Relaxed structures from a DFT study of these cases:
- C on O's site with added H near the interface of amorphous Al2O3 on amorphous In3GaZn2O8
- C on O's site near the interface of amorphous Al2O3 on amorphous In3GaZn2O8

They can include metastable forms and reference structures, such as a clean host or a free molecule. Learned potentials proposed many of the starting structures, and made any amorphous part.

A periodic cell (Al52CGa10In30O157Zn20, charge +4), relaxed in r2SCAN:
270
Lattice="11 0 0 0 11 0 0 0 26.1985" pbc="T T T"
O 0.38 10.115 0.222
O 7.572 9.369 0.279
In 8.343 3.482 0.37
Zn 3.603 0.212 0.643
In 2.595 3.589 0.609
Zn 6.876 0.112 0.699
O 5.602 7.058 0.686
O 6.017 3.122 1.121
Ga 5.747 5.158 1.083
In 3.517 7.418 1.135
In 9.451 9.176 1.099
O 9.219 5.133 1.229
In 10.983 6.209 1.236
O 1.369 7.797 1.19
O 3.845 5.129 1.495
Zn 0.095 2.241 1.633
O 3.335 9.62 1.708
O 3.411 1.834 1.767
O 9.225 2.24 1.782
Zn 1.413 9.797 1.98
O 1.451 3.405 2.53
O 9.501 7.514 2.487
O 5.933 10.856 2.454
In 5.421 1.897 2.619
O 0.896 0.688 2.704
O 8.938 10.463 2.666
O 6.526 5.424 2.809
Zn 8.469 5.731 2.916
O 4.139 7.357 3.201
Ga 2.422 1.761 3.417
Zn 3.808 4.642 3.364
O 0.768 6.316 3.475
Zn 8.828 2.579 3.597
In 4.225 9.578 3.6
Ga 10.416 10.923 3.637
O 0.415 9.312 3.761
O 7.088 1.855 3.987
Ga 10.534 7.626 3.991
O 4.425 3.001 4.056
In 7.295 10.608 4.148
O 9.5 4.332 4.203
In 6.057 6.909 4.242
O 3.453 0.389 4.331
In 0.641 4.359 4.315
Zn 2.621 6.907 4.391
O 5.931 9.033 4.725
O 9.976 1.3 4.785
O 2.693 5.077 4.896
O 8.116 6.731 4.906
O 1.656 2.546 5.023
O 3.093 8.505 5.388
O 8.85 9.95 5.517
In 5.735 2.416 5.619
Zn 1.262 9.008 5.58
Zn 0.639 1.291 5.93
O 10.81 7.667 5.861
In 8.529 4.816 5.997
O 6.739 0.626 6.2
O 5.278 6.556 6.159
Zn 3.348 0.396 6.287
O 6.655 4.035 6.448
O 1.507 10.601 6.548
In 8.857 0.833 6.613
In 2.532 3.858 6.621
In 8.627 8.174 6.576
O 0.484 4.526 6.699
O 3.945 2.238 6.77
In 4.743 8.406 6.817
O 9.001 2.986 7.142
Zn 0.051 6.355 7.385
Zn 5.604 5.235 7.51
O 9.017 6.264 7.478
O 10.715 1.029 7.614
O 4.285 10.312 7.623
O 6.849 8.694 7.75
O 3.794 4.767 8.126
Ga 0.494 10.412 8.115
In 6.315 10.843 8.1
O 10.145 9.132 8.333
In 10.816 3.114 8.418
O 1.835 2.595 8.592
O 8.251 0.509 8.67
O 5.894 1.856 8.792
In 7.647 2.922 8.781
In 3.953 2.67 8.885
O 4.327 7.918 9.01
O 6.673 4.82 9.229
Zn 8.44 5.744 9.248
Zn 3.514 6.141 9.415
C 0.6 6.311 9.371
O 9.34 4.089 9.648
O 1.539 10.323 9.586
O 1.249 5.282 9.715
In 6.375 8.137 9.774
In 3.615 9.969 9.784
Ga 9.969 8.439 10.007
O 5.879 10.175 10.143
Zn 1.492 1.233 10.193
O 8.392 7.456 10.22
O 3.728 1.055 10.275
O 10.587 1.821 10.286
O 0.234 7.096 10.349
In 9.088 0.44 10.579
Zn 5.816 1.19 10.723
O 4.468 3.447 10.787
O 7.673 2.016 10.985
O 3.158 6.453 11.23
O 6.044 6.603 11.276
In 6.061 4.512 11.357
O 9.807 9.662 11.424
In 9.404 3.183 11.621
O 3.65 9.57 11.939
Ga 3.519 2.336 12.008
In 1.714 5.288 12.039
O 1.923 1.413 12.093
Zn 7.882 6.815 12.098
O 7.931 4.758 12.347
O 10.974 4.206 12.356
In 4.486 7.565 12.355
O 5.061 1.39 12.707
O 6.184 8.748 12.734
O 2.97 3.856 12.944
Zn 5.287 10.436 12.873
O 9.906 1.447 13.081
Ga 9.944 9.095 13.242
Ga 0.736 1.456 13.454
O 8.686 7.766 13.482
O 0.587 8.362 13.616
In 2.373 9.488 13.577
O 5.738 4.04 13.703
O 3.331 7.582 14.007
Al 10.996 4.308 14.117
Al 7.61 4.387 14.124
O 1.097 5.656 14.128
Ga 5.935 2.166 14.166
O 7.703 2.602 14.41
Zn 3.877 4.565 14.409
O 1.27 0.015 14.47
O 0.817 2.858 14.638
In 7.123 8.752 14.59
O 6.313 10.742 14.594
O 9.398 4.724 14.701
O 9.418 10.054 14.76
Al 0.769 7.158 14.933
In 9.113 1.2 15.146
O 7.233 5.795 15.231
O 3.061 9.5 15.627
O 4.062 5.864 15.849
Al 8.947 6.061 15.829
O 10.191 7.345 15.777
Al 3.627 7.744 15.843
O 5.227 1.78 15.858
O 5.624 7.816 15.898
O 2.98 3.634 16.195
O 1.911 7.013 16.241
Al 1.815 10.619 16.203
Al 6.092 0.24 16.277
Al 9.776 9.057 16.262
Al 1.175 2.708 16.407
Al 5.781 5.994 16.354
O 10.333 2.153 16.628
Al 2.283 5.279 16.644
O 8.072 8.621 16.563
O 7.79 0.534 16.725
O 2.034 1.237 16.812
Al 4.498 3.018 16.944
O 0.59 4.385 16.895
O 0.295 9.801 16.878
O 5.749 4.293 17.126
O 5.477 9.97 17.337
Al 9.775 3.64 17.445
O 8.872 5.193 17.353
Al 6.542 8.398 17.459
O 3.87 7.843 17.823
O 8.034 2.959 17.86
O 6.66 6.516 17.904
Al 7.277 4.546 18.058
O 2.592 10.344 18.145
Al 7.919 1.294 18.326
Al 4.089 9.499 18.326
O 4.2 2.13 18.403
O 2.509 5.365 18.396
Al 0.841 9.686 18.626
Al 2.528 1.212 18.664
O 1.408 2.657 18.769
Al 2.718 7.029 18.904
O 6.467 0.671 19.137
O 1.343 8.073 19.134
O 10.193 3.57 19.215
Al 1.13 4.436 19.151
O 6.832 8.645 19.209
O 10.161 9.151 19.226
O 9.335 0.936 19.336
O 0.806 0.273 19.531
Al 10.888 1.913 19.541
O 0.034 5.808 19.47
Al 7.235 6.907 19.659
O 7.525 4.854 19.819
Al 5.077 1.636 19.908
Al 10.691 7.513 19.914
Al 9.437 5.119 20.049
O 8.938 6.899 20.067
O 4.534 9.447 20.114
Al 9.48 10.399 20.23
O 3.376 0.958 20.337
Al 6.386 10.08 20.28
O 3.441 6.834 20.5
O 5.948 6.481 20.84
O 5.935 2.936 20.893
O 1.858 4.358 20.899
O 7.982 10.261 21.063
O 0.446 1.957 21.267
Al 6.143 4.735 21.285
Al 4.818 7.838 21.259
Al 0.954 0.233 21.44
O 5.584 0.465 21.374
Al 3.806 10.578 21.436
O 2.112 9.887 21.546
Al 2.973 5.556 21.619
O 0.201 7.48 21.625
O 9.823 4.69 21.732
O 10.425 10.417 21.702
O 6.15 8.857 21.942
Al 1.406 3.126 22.092
Al 6.472 1.805 22.216
O 4.389 4.628 22.18
Al 1.741 8.193 22.39
Al 0.176 5.803 22.584
O 3.644 8.253 22.592
Al 7.59 9.526 22.617
O 8.165 2.197 22.714
O 7.202 4.824 22.804
O 1.943 6.34 22.809
O 2.818 2.415 22.948
Al 8.78 3.938 22.958
O 4 10.906 23.265
O 1.005 0.466 23.396
O 0.734 4.069 23.369
O 9.008 8.862 23.447
Al 10.471 9.975 23.388
Al 4.159 3.441 23.489
O 7.071 10.962 23.637
O 5.614 2.42 23.654
Al 2.662 0.867 23.821
O 10.1 6 23.948
O 0.782 8.843 23.885
Al 8.373 1.196 24.214
Al 6.586 5.693 24.247
O 5.032 6.369 24.151
Al 4.132 7.818 24.213
Al 5.408 10.692 24.312
O 9.823 0.25 24.548
Al 9.286 7.399 24.458
O 9.339 3.517 24.622
O 5.371 9.011 24.848
O 7.594 7.045 24.856
Al 0.06 3.915 24.966
Al 0.518 0.627 25.296
O 4.031 3.375 25.276
O 2.826 7.99 25.373
O 2.341 0.633 25.494
Al 5.724 2.574 25.548
O 6.613 4.526 25.582
Al 1.069 8.474 25.644
O 7.491 1.724 25.66
O 5.222 0.698 25.783
Al 6.542 8.102 25.839
O 0.423 2.331 25.86
O 10.273 7.801 25.892
O 0.994 4.867 26.158

A periodic cell (Al52CGa10In30O157Zn20, charge +6), relaxed in r2SCAN:
270
Lattice="11 0 0 0 11 0 0 0 26.1985" pbc="T T T"
O 0.758 10.238 0.018
In 8.411 3.474 0.242
O 7.389 9.311 0.335
In 2.646 3.449 0.485
Zn 3.513 0.243 0.575
Zn 6.792 0.111 0.705
O 5.577 6.97 0.662
O 9.28 5.249 0.948
In 0.142 6.132 1.007
Ga 5.723 5.104 1.129
O 1.391 7.793 1.139
O 5.975 3.103 1.155
In 3.538 7.415 1.15
In 9.062 8.887 1.387
Zn 0.064 2.192 1.519
O 3.798 5.101 1.502
O 3.338 9.648 1.663
O 3.43 1.816 1.827
O 9.2 2.317 1.754
Zn 1.382 9.809 1.867
O 1.439 3.366 2.441
O 5.94 10.878 2.524
O 0.84 0.669 2.681
In 5.371 1.938 2.71
Zn 8.566 5.503 2.682
O 8.895 10.503 2.684
O 6.632 5.428 2.823
O 8.773 7.564 3.05
O 0.244 6.169 3.167
O 4.383 7.438 3.189
Zn 3.589 4.577 3.307
Ga 2.348 1.668 3.369
Zn 8.737 2.482 3.546
In 4.36 9.593 3.513
O 0.335 9.248 3.588
Ga 10.391 10.913 3.656
Ga 10.408 7.603 3.931
O 7.031 1.826 4.063
In 0.483 4.288 4.09
O 9.299 4.264 4.053
O 4.495 3.177 4.182
In 6.486 6.98 4.222
In 7.334 10.656 4.23
O 3.482 0.381 4.292
O 9.984 1.325 4.803
Zn 3.526 6.813 4.833
O 6.092 9.033 4.797
O 1.672 2.549 4.938
O 2.475 5.235 4.878
Zn 1.438 9.038 5.27
O 3.283 8.63 5.422
O 8.96 10.014 5.558
In 5.797 2.458 5.713
O 10.893 7.79 5.742
O 8.183 6.624 5.77
Zn 0.675 1.317 5.917
In 8.795 4.612 6.038
O 5.231 6.58 5.989
Zn 3.402 0.325 6.242
O 0.036 4.497 6.205
O 6.842 0.668 6.327
In 2.655 3.816 6.417
O 1.511 10.554 6.437
O 6.832 3.993 6.587
Zn 0.56 6.233 6.556
In 8.94 0.828 6.731
O 3.979 2.176 6.786
In 8.826 8.341 6.765
In 4.984 8.505 6.804
O 9.097 2.924 7.326
Zn 5.726 5.303 7.439
O 4.383 10.362 7.643
O 10.851 0.999 7.655
O 6.951 8.757 7.859
O 3.933 4.822 8.025
Ga 0.566 10.325 8.033
In 6.39 10.929 8.234
O 1.829 3.189 8.262
O 10.216 6.416 8.34
O 1.417 6.56 8.379
O 10.092 9.186 8.361
In 10.848 2.974 8.583
O 8.333 0.584 8.863
O 5.875 1.91 8.879
In 3.886 2.76 8.869
In 7.656 2.98 8.86
C 0.297 6.718 8.992
O 4.388 7.946 8.995
O 6.846 4.933 9.242
Zn 3.34 6.253 9.23
Zn 8.609 5.762 9.522
O 1.527 10.105 9.546
In 3.638 9.986 9.716
O 9.473 4.083 9.798
In 6.348 8.179 9.859
Ga 9.898 8.554 10.095
O 3.38 1.141 10.155
O 0.24 7.201 10.18
O 5.828 10.261 10.238
O 8.352 7.531 10.313
O 10.788 1.817 10.395
Zn 1.427 0.827 10.502
In 9.148 0.599 10.841
Zn 5.889 1.36 10.792
O 4.578 3.294 10.816
O 7.717 2.202 11.061
O 3.002 6.286 11.125
O 5.947 6.561 11.27
In 6.08 4.488 11.382
O 9.846 9.725 11.516
In 9.462 3.334 11.805
O 3.581 9.505 11.854
Ga 3.483 2.22 11.99
Zn 7.714 6.879 12.206
O 2.027 1.089 12.336
In 4.343 7.494 12.26
O 7.908 4.824 12.412
In 1.773 5.302 12.375
O 5.065 1.297 12.641
O 10.99 4.335 12.647
O 6.102 8.649 12.729
Zn 5.264 10.355 12.752
O 9.878 1.395 12.978
O 2.972 3.709 12.966
Ga 9.934 9.07 13.322
Ga 0.688 1.338 13.534
O 8.624 7.796 13.532
In 2.314 9.489 13.53
O 0.552 8.238 13.581
O 5.743 3.923 13.7
O 3.229 7.543 13.933
Ga 5.963 2.022 14.15
Al 7.572 4.349 14.175
O 7.725 2.542 14.389
O 1.247 5.573 14.439
Al 0.023 4.281 14.523
Zn 3.935 4.357 14.463
O 1.059 10.834 14.518
In 7.05 8.767 14.601
O 6.281 10.777 14.558
O 0.757 2.701 14.699
O 9.329 4.701 14.781
O 9.362 10.042 14.809
Al 0.744 7.178 15.011
In 9.082 1.155 15.214
O 7.155 5.76 15.249
O 3.059 9.501 15.549
O 5.2 1.767 15.849
O 3.995 5.838 15.772
O 10.146 7.326 15.802
Al 3.604 7.747 15.8
Al 8.857 6.072 15.873
O 5.563 7.798 15.863
O 2.934 3.592 16.186
Al 1.766 10.53 16.215
Al 6.039 0.224 16.28
O 1.901 7.114 16.302
Al 9.712 9.03 16.314
Al 5.697 5.972 16.355
Al 1.14 2.636 16.505
Al 2.211 5.288 16.477
O 0.438 4.372 16.576
O 8.009 8.56 16.561
O 10.269 2.093 16.709
O 7.735 0.494 16.751
O 2.015 1.153 16.786
O 0.241 9.747 16.91
Al 4.442 2.979 16.957
O 5.665 4.279 17.145
O 5.425 9.947 17.314
Al 9.672 3.617 17.436
O 8.803 5.19 17.392
Al 6.465 8.371 17.455
O 3.873 7.819 17.792
O 7.956 2.938 17.853
O 6.588 6.501 17.895
Al 7.201 4.534 18.071
O 2.547 10.277 18.13
Al 7.861 1.272 18.35
O 2.371 5.344 18.259
Al 4.057 9.468 18.331
O 4.134 2.071 18.399
O 1.335 2.679 18.593
Al 2.466 1.151 18.653
Al 0.802 9.668 18.652
Al 2.65 7.001 18.797
O 1.292 8.045 19.13
O 6.413 0.644 19.156
O 10.158 3.576 19.194
Al 1.118 4.435 19.184
O 6.786 8.646 19.192
O 10.133 9.167 19.274
O 9.285 0.936 19.363
O 0.798 0.299 19.492
Al 10.842 1.904 19.495
O 0.019 5.79 19.513
Al 7.199 6.917 19.633
O 7.487 4.833 19.823
Al 5.009 1.605 19.915
Al 10.654 7.509 19.922
Al 9.396 5.13 20.041
O 8.904 6.898 20.004
O 4.49 9.442 20.105
Al 6.348 10.059 20.296
Al 9.446 10.41 20.275
O 3.305 0.936 20.354
O 3.418 6.809 20.387
O 1.925 4.307 20.814
O 5.922 6.485 20.8
O 5.881 2.919 20.864
O 7.949 10.227 21.092
O 0.459 1.985 21.206
Al 6.106 4.74 21.24
Al 4.772 7.823 21.186
O 5.526 0.441 21.391
Al 0.957 0.262 21.473
Al 2.97 5.56 21.534
O 2.059 9.863 21.526
Al 3.755 10.546 21.461
O 0.117 7.499 21.646
O 10.415 10.463 21.736
O 9.737 4.782 21.765
O 6.098 8.833 21.909
Al 1.438 3.135 22.043
O 4.405 4.693 22.124
Al 6.423 1.798 22.181
Al 1.702 8.186 22.351
O 3.615 8.228 22.537
Al 0.146 5.834 22.605
Al 7.537 9.45 22.623
O 8.132 2.117 22.672
O 1.927 6.332 22.71
O 7.143 4.777 22.769
O 2.891 2.539 22.89
Al 8.689 3.857 22.856
O 0.696 4.078 23.268
O 3.944 10.916 23.308
O 1.124 0.573 23.39
Al 10.388 9.867 23.374
Al 4.228 3.542 23.459
O 8.957 8.769 23.452
O 5.615 2.416 23.633
O 7.046 10.876 23.659
Al 2.744 1.063 23.835
O 0.749 8.818 23.861
O 5.064 6.352 24.149
Al 8.336 1.091 24.174
Al 6.603 5.636 24.247
O 10.343 6.092 24.158
Al 4.114 7.774 24.153
Al 5.377 10.663 24.313
O 9.833 0.203 24.466
O 9.272 3.661 24.503
Al 9.301 7.389 24.576
O 5.341 8.97 24.793
Al 0.001 3.994 24.856
O 7.607 6.983 24.881
Al 0.526 0.722 25.169
O 4.134 3.488 25.238
O 2.848 7.974 25.342
O 2.386 1.224 25.529
Al 5.758 2.598 25.533
O 7.497 1.699 25.627
O 6.637 4.466 25.586
Al 1.145 8.577 25.61
O 5.196 0.691 25.777
O 0.113 2.353 25.77
Al 6.46 8.021 25.783
O 1.119 4.758 26.031
O 10.166 7.959 26.068

A periodic cell (Al52CGa10In30O157Zn20, charge +6), relaxed in r2SCAN:
270
Lattice="11 0 0 0 11 0 0 0 26.1985" pbc="T T T"
O 0.414 10.088 0.244
In 8.367 3.465 0.275
O 7.58 9.33 0.292
In 2.603 3.706 0.416
Zn 6.85 0.071 0.686
Zn 3.528 0.305 0.663
O 5.649 7.064 0.678
O 9.253 5.192 1.001
O 6.001 3.14 1.103
Ga 5.8 5.173 1.058
In 0.112 6.056 1.113
In 9.471 9.12 1.081
In 3.586 7.431 1.152
O 1.421 7.679 1.263
O 3.87 5.17 1.432
Zn 0.091 2.645 1.56
O 3.304 9.691 1.736
O 3.292 2.062 1.789
O 9.232 2.354 1.822
Zn 1.383 9.62 1.981
O 0.985 4.313 2.297
O 5.914 10.934 2.464
O 0.864 1.059 2.572
In 5.393 1.98 2.63
O 9.605 7.514 2.585
O 8.926 10.513 2.598
Zn 8.587 5.75 2.719
O 6.668 5.493 2.766
O 4.3 7.397 3.232
Zn 3.722 4.682 3.269
Ga 10.423 0.233 3.389
Ga 2.457 1.646 3.421
Zn 8.756 2.725 3.603
O 0.326 9.581 3.647
In 4.349 9.608 3.56
O 7.076 1.895 3.993
O 4.486 3.158 4.07
In 7.364 10.686 4.136
O 9.439 4.492 4.161
In 6.257 6.991 4.204
O 3.521 0.413 4.304
In 0.551 4.435 4.325
Ga 9.853 8.262 4.253
O 6.057 9.107 4.727
O 9.92 1.357 4.782
O 1.647 2.619 4.827
O 2.557 5.229 4.768
Zn 3.376 6.895 4.946
O 8.23 6.97 5.071
Zn 1.403 9.075 5.261
O 8.98 9.648 5.315
O 3.282 8.723 5.429
O 0.123 7.607 5.463
In 5.829 2.516 5.629
Zn 0.684 1.363 5.877
In 8.641 4.944 6.053
O 5.162 6.659 6.07
O 6.917 0.63 6.215
O 6.697 4.267 6.24
Zn 3.381 0.416 6.279
O 1.516 10.623 6.416
In 2.57 3.903 6.486
O 0.426 4.583 6.489
In 8.921 1.002 6.678
O 4.026 2.275 6.678
In 8.575 8.274 6.868
In 4.893 8.546 6.91
Zn 0.191 6.451 6.974
O 9.026 3.102 7.205
Zn 5.636 5.279 7.481
O 9.236 6.36 7.549
O 10.779 1.058 7.575
O 4.357 10.44 7.653
O 6.846 8.809 7.915
O 3.819 4.839 8.05
Ga 0.519 10.385 7.983
O 1.864 2.78 8.159
In 6.384 10.978 8.179
O 10.126 9.128 8.263
In 10.883 3.192 8.486
O 1.3 6.844 8.572
O 5.91 1.966 8.734
O 8.34 0.607 8.778
In 3.911 2.729 8.815
In 7.715 2.976 8.896
O 4.404 8.029 9.083
O 6.722 4.876 9.169
Zn 8.467 5.819 9.27
Zn 3.415 6.304 9.269
O 1.475 10.197 9.507
C 0.783 6.306 9.638
O 9.382 4.162 9.699
In 3.592 10.027 9.745
O 1.026 5.099 9.936
Ga 9.999 8.49 9.993
O 3.408 1.146 10.141
In 6.376 8.343 10.08
O 8.372 7.55 10.215
O 5.82 10.406 10.199
O 10.722 1.915 10.282
Zn 1.402 0.982 10.365
O 0.061 7.018 10.446
Zn 5.886 1.396 10.747
In 9.185 0.569 10.778
O 4.655 3.209 10.773
O 7.737 2.155 11.01
O 3.091 6.322 11.159
O 6.031 6.546 11.302
In 6.047 4.504 11.379
O 9.871 9.69 11.414
In 9.477 3.324 11.683
O 3.596 9.523 11.859
Ga 3.48 2.192 11.953
Zn 7.929 6.733 12.07
O 1.972 1.127 12.231
In 1.703 5.198 12.164
In 4.399 7.496 12.27
O 7.931 4.757 12.372
O 6.175 8.738 12.499
O 10.968 4.219 12.637
O 5.054 1.319 12.66
Zn 5.257 10.391 12.768
O 9.873 1.335 12.925
O 2.999 3.724 12.863
Ga 9.955 9.06 13.229
O 8.648 7.773 13.428
Ga 0.678 1.326 13.478
O 0.575 8.246 13.536
In 2.336 9.472 13.523
O 5.738 3.977 13.682
O 3.309 7.573 13.943
Ga 5.923 2.111 14.126
Al 7.612 4.337 14.144
O 1.257 5.556 14.292
O 7.705 2.527 14.361
Zn 3.865 4.413 14.39
Al 0.051 4.254 14.47
In 7.056 8.67 14.493
O 6.252 10.627 14.534
O 1.101 10.844 14.481
O 0.796 2.675 14.658
O 9.383 10.009 14.736
O 9.351 4.667 14.778
Al 0.768 7.129 14.921
In 9.078 1.12 15.142
O 7.188 5.753 15.215
O 3.064 9.484 15.559
O 10.173 7.29 15.729
O 5.202 1.714 15.804
O 4.004 5.815 15.759
Al 3.609 7.727 15.79
O 5.582 7.767 15.822
Al 8.884 6.051 15.858
Al 6.037 0.155 16.214
O 2.948 3.567 16.152
O 1.9 7.064 16.239
Al 9.733 8.993 16.227
Al 1.767 10.515 16.179
Al 5.714 5.941 16.309
Al 1.162 2.613 16.449
O 0.476 4.357 16.523
Al 2.228 5.262 16.476
O 8.038 8.5 16.495
O 10.279 2.067 16.643
O 7.73 0.457 16.688
O 2.03 1.129 16.767
Al 4.457 2.944 16.907
O 0.247 9.718 16.867
O 5.686 4.24 17.084
O 5.445 9.904 17.301
Al 9.675 3.581 17.375
O 8.82 5.165 17.379
Al 6.505 8.341 17.412
O 7.962 2.904 17.799
O 3.87 7.778 17.775
O 6.59 6.465 17.864
Al 7.205 4.498 18.029
O 2.562 10.245 18.12
Al 7.861 1.232 18.287
O 2.388 5.315 18.255
Al 4.071 9.428 18.309
O 4.156 2.051 18.364
Al 2.487 1.123 18.611
O 1.349 2.644 18.571
Al 0.807 9.617 18.603
Al 2.674 6.963 18.812
O 6.428 0.612 19.129
O 10.162 3.536 19.131
O 1.301 8.002 19.11
Al 1.145 4.388 19.174
O 6.806 8.603 19.165
O 10.141 9.12 19.242
O 9.288 0.891 19.298
O 0.795 0.253 19.443
Al 10.839 1.865 19.434
O 0.047 5.737 19.539
Al 7.194 6.866 19.609
O 7.47 4.788 19.787
Al 5.027 1.573 19.879
Al 10.656 7.468 19.897
Al 9.393 5.069 19.98
O 8.91 6.84 19.957
O 4.507 9.391 20.097
Al 9.437 10.368 20.225
O 3.318 0.906 20.314
Al 6.358 10.017 20.268
O 3.432 6.768 20.407
O 1.965 4.243 20.803
O 5.929 6.439 20.807
O 5.882 2.874 20.867
O 7.947 10.218 21.064
O 0.459 1.933 21.153
Al 6.114 4.688 21.235
Al 4.791 7.788 21.215
Al 0.942 0.207 21.36
O 5.527 0.397 21.361
Al 3.773 10.525 21.425
O 2.072 9.844 21.515
Al 2.98 5.511 21.551
O 0.109 7.473 21.626
O 9.726 4.693 21.691
O 10.403 10.433 21.683
O 6.135 8.795 21.923
Al 1.442 3.058 22.007
Al 6.44 1.731 22.168
O 4.391 4.609 22.16
Al 1.7 8.15 22.35
Al 0.135 5.767 22.488
O 8.136 2.106 22.65
O 3.614 8.195 22.558
Al 7.578 9.463 22.617
O 1.902 6.294 22.687
O 7.151 4.758 22.765
O 2.82 2.37 22.919
Al 8.702 3.839 22.854
O 0.694 4.032 23.194
O 3.948 10.852 23.28
O 0.968 0.448 23.391
Al 4.18 3.385 23.424
O 9.036 8.84 23.448
Al 10.499 9.994 23.379
O 5.613 2.337 23.628
O 7.053 10.905 23.639
Al 2.62 0.84 23.813
O 0.789 8.814 23.871
O 10.217 5.931 23.998
Al 8.344 1.146 24.185
Al 6.593 5.67 24.203
O 5.052 6.384 24.169
Al 4.131 7.823 24.192
Al 5.379 10.691 24.311
Al 9.349 7.355 24.436
O 9.29 3.503 24.512
O 9.811 0.241 24.578
Al 10.987 4.08 24.774
O 7.638 7.013 24.804
O 5.377 9.005 24.836
O 4.077 3.384 25.208
Al 0.47 0.706 25.326
O 2.847 8.007 25.398
O 2.292 0.753 25.507
Al 5.732 2.562 25.523
O 7.48 1.698 25.644
O 6.633 4.512 25.553
Al 1.089 8.454 25.623
O 5.184 0.694 25.805
O 0.349 2.46 25.814
O 1.128 4.962 25.841
Al 6.57 8.074 25.778
O 10.328 7.76 25.895
